Within r2SCAN+rVV10, C9H13N5O3 (space group P-1) is found to have an electron effective mass of 8.80 m_e.
Hf2RhZn (space group P4/mmm) was studied in r²SCAN, where its CIELAB lightness L* equals 79, its a* value equals -2, its color parameter b* equals 5 and its C*ab equals 6.
Within r²SCAN, La4Mg3Fe (space group P4/mmm) is found to have an average Bader charge of La of 0.73 e, an average Bader charge of Mg of -0.53 e and an average Bader charge of Fe of -1.35 e.
double perovskite Ba2ScNbO6 (space group Fm-3m) was studied in r2SCAN + spin-orbit coupling, where its spin splitting ΔEVB equals 0.00 meV, its valence-band spin-splitting coefficient α equals 0.00 eV Å, its ΔSO (conduction band) equals 0.066 eV, its conduction-band spin splitting Δc equals 0.00 meV and its conduction-band spin-splitting coefficient α equals 0.00 eV Å.
Within r²SCAN, NbPtCuZn (space group F-43m) is found to have an average volume per atom of 14.7 Å3/atom.
Within r²SCAN, Pd4InBi (space group C2/m) is found to have a reflectivity (450 nm) of 50 %, a reflectivity (550 nm) of 61 %, a reflectivity (633 nm) of 66 % and a reflectivity (650 nm) of 66 %.
Sr4As2O (space group P2_1/m) was studied in r2SCAN+rVV10, where its As 4s PDOS per atom integrated over occupied states equals 1.8, its mean energy of the filled arsenic 4s states measured from the valence band edge equals -9.14 eV, its As 4p PDOS per atom integrated over occupied states equals 4.9, its mean energy of the filled arsenic 4p states measured from the valence band edge equals -1.04 eV, its O 2p PDOS per atom integrated over occupied states equals 5.4 and its mean energy of the filled oxygen 2p states measured from the valence band edge equals -3.11 eV.
Within r2SCAN+rVV10, ScGaTe2 (space group R-3m) is found to have a σ_abs/V for a small spherical nanoparticle in water at λ = 400–700 nm of 7.5 μm²/μm³ and a σ_abs/V for a small spherical nanoparticle in water at λ = 700–1350 nm of 0.78 μm²/μm³.
Within r²SCAN, Gd4NiO4Se4 (space group C2/m) is found to have a Bader volume averaged over Gd sites of 15.9 Å³, a Bader volume averaged over Ni sites of 10.9 Å³, a Bader volume averaged over O sites of 13.3 Å³ and a Bader volume averaged over Se sites of 29.0 Å³.
Within r2SCAN+rVV10, Fr4TeSe (space group P4/mmm) is found to have a calculated energy gap of 1.52 eV.
Within HSE06, Sr2YMn2GaO7 (space group Ima2) is found to have a calculated energy gap of 2.18 eV.
Within r²SCAN, ScRh3Sn2 (space group P-3m1) is found to have an absorptive part of the interband relative permittivity at 3 eV of 14 and an absorptive part of the interband relative permittivity at 5 eV of 9.6.
Ag4Au4Sn (space group I4/mmm) was studied in r²SCAN, where its shear elastic modulus equals 21.4 GPa, its tensile modulus equals 60.3 GPa, its Poisson's ratio (μ) equals 0.41, its density equals 13.7 g/cm^3, its bulk modulus −V(∂P/∂V) equals 114 GPa and its universal anisotropy equals 1.3.
Within r²SCAN, Y3PdPt2In3 (space group P-62m) is found to have a reflectivity (450 nm) of 49 %, a reflectivity (550 nm) of 51 %, a reflectivity (633 nm) of 48 % and a reflectivity (650 nm) of 48 %.
Within r²SCAN, Mn24Co5 (space group P1) is found to have a shear elastic modulus of 56.4 GPa, a tensile modulus of 138 GPa, a Poisson's ratio (μ) of 0.22, a density of 6.91 g/cm^3, a bulk modulus −V(∂P/∂V) of 83.3 GPa and a universal anisotropy of 0.50.
Within r2SCAN+U+rVV10, Cs3Rb3VI8 (space group R-3m) is found to have a Rb quadrupolar coupling magnitude of 9.30 MHz, a position of the highest-frequency peak in the rubidium NQR spectrum of 4.84 MHz, an electric field gradient Vzz at V of 0.024 ×10²¹ V/m², an EFG asymmetry (V) of 0.00, a V quadrupolar coupling magnitude of 0.030 MHz and a position of the highest-frequency peak in the vanadium NQR spectrum of 0.006 MHz.
Ca6CoN5 (space group P6_3/mcm) was studied in r²SCAN, where its Bader volume averaged over Ca sites equals 13.7 Å³, its Bader volume averaged over Co sites equals 17.4 Å³ and its Bader volume averaged over N sites equals 20.8 Å³.
Cs3AgCd2F9 (space group P-3m1) was studied in r²SCAN, where its product of resistivity and electron mean free path along the least favourable axis equals 419 ×10⁻¹⁶ Ω m² and its current spin polarization equals -100 %.
BaCaCdBi2 (space group Cmc2_1) was studied in r2SCAN+rVV10, where its splitting of the top two valence bands equals 0.02 eV.
Within r²SCAN, Ba2Au4Ge5 (space group Fmmm) is found to have a reflectivity (450 nm) of 49 %, a reflectivity (550 nm) of 56 %, a reflectivity (633 nm) of 63 % and a reflectivity (650 nm) of 64 %.
Within r2SCAN+rVV10, Ba2MgS3 (space group Pnma) is found to have a second-order elastic constant C11 of 73.2 GPa, a second-order elastic constant C12 of 35.7 GPa, a second-order elastic constant C13 of 30.2 GPa, a second-order elastic constant C22 of 87.8 GPa, a second-order elastic constant C23 of 29.0 GPa and a second-order elastic constant C33 of 79.6 GPa.
Within r2SCAN+U+rVV10, CdFe2Br8 (space group C2/m) is found to have a DOS effective mass md* of the conduction band of 14 m_e, a NC (300 K) of 1.3e+21 cm⁻³, a spacing of the two lowest conduction bands in the spin channel of the CBM of 0.00 eV, a hole mass of 3.7 m_e, a density-of-states mass md* for holes of 3.9 m_e and an effective density of states in the valence band at 300 K of 2e+20 cm⁻³.
Cs2Hg2UCl6 (space group C2/m) was studied in r2SCAN+rVV10, where its DOS effective mass md* of the conduction band equals 9.7 m_e, its NC (300 K) equals 7.6e+20 cm⁻³, its spacing of the two lowest conduction bands in the spin channel of the CBM equals 0.05 eV, its energy of the opposite-spin conduction band minimum above the CBM equals 0.76 eV, its density-of-states mass md* for holes equals 20 m_e and its effective density of states in the valence band at 300 K equals 2.2e+21 cm⁻³.
Mg4PdAg (space group P4/mmm) was studied in r²SCAN, where its Pd 4d PDOS per atom integrated over occupied states equals 9.7, its EF-referenced center of mass of the occupied Pd 4d partial DOS equals -3.18 eV, its Ag 4d PDOS per atom integrated over occupied states equals 9.9 and its EF-referenced center of mass of the occupied Ag 4d partial DOS equals -5.45 eV.
Within r2SCAN+rVV10, α-mercury(II) sulfide is found to have a shear elastic modulus of 14.5 GPa, a tensile modulus of 36.5 GPa, a Poisson's ratio (μ) of 0.26, a density of 8.11 g/cm^3, a bulk modulus −V(∂P/∂V) of 24.6 GPa and a universal anisotropy of 1.9. Measurements on HgS (P3221) find a density of 8.17 g/cm³ (red, hexagonal, 298 K) and a bulk modulus of 19.4 GPa (cinnabar, diamond-anvil powder XRD).
La5Co2In (space group Immm) was studied in r²SCAN, where its unscreened Drude plasma energy equals 3.11 eV, its lowest of the three principal unscreened plasma energies equals 2.42 eV, its lowest plasmon energy equals 10.27 eV, its LSPR quality factor −ε′/ε″ (λ = 633 nm) equals 0.14, its αs (opaque sample) equals 37 % and its T_vis of a 10 nm film equals 22 %.
Within r²SCAN, Y2Pd3Ge4 (space group Cmce) is found to have a plasma energy ħω_p of 3.40 eV, a r.m.s. Fermi speed of 4.45 ×10⁵ m/s, an interconnect figure of merit ρλ of 20.0 ×10⁻¹⁶ Ω m², a minimum plasma frequency of 3.17 eV, a largest intraband plasma frequency of 3.57 eV and a ρλ along the most favorable axis of 17.5 ×10⁻¹⁶ Ω m².
CsNiCoCl6 (space group P312) was studied in HSE06, where its calculated energy gap equals 3.25 eV.
YNi2Sn (space group P6_3/mmc) was studied in r²SCAN, where its yttrium 4d density of states at the Fermi energy per eV per yttrium atom equals 0.58, its nickel 3d density of states at the Fermi energy per eV per nickel atom equals 0.39, its tin 5s density of states at the Fermi energy per eV per tin atom equals 0.018 and its tin 5p density of states at the Fermi energy per eV per tin atom equals 0.47.
Within r2SCAN shifted to the HSE06 gap, Ga3BN4 (space group Cm) is found to have a refractive index at 589 nm for light polarized at 26° to a of 2.27, a refractive index at 589 nm for light polarized along b of 2.27 and a refractive index at 589 nm at 53° to the c axis of 2.31.
Within r²SCAN, Bi4Ru2O11 (space group P-1) is found to have a Bi 6s PDOS per atom integrated over occupied states of 1.7, a mean energy of the filled bismuth 6s states measured from the valence band edge of -8.81 eV, a Bi 6p PDOS per atom integrated over occupied states of 1.3, a mean energy of the filled bismuth 6p states measured from the valence band edge of -4.34 eV, a Ru 4d PDOS per atom integrated over occupied states of 5.6 and a mean energy of the filled ruthenium 4d states measured from the valence band edge of -4.27 eV.
Within r2SCAN+rVV10 shifted to the HSE06 gap, C7H4Cl4FGaO (space group P21/m) is found to have a direct optical absorption onset E_onset at 1 μm⁻¹ of 3.78 eV, a calculated E_onset − Eg of 0.07 eV, a direct optical absorption onset E_onset at 10 μm⁻¹ of 3.80 eV, an α_direct at λ = 589 nm of 0.00 per μm and an ideal solar conversion efficiency of a 0.5 micron thick PV cell without phonon-assisted absorption of 0.3 %.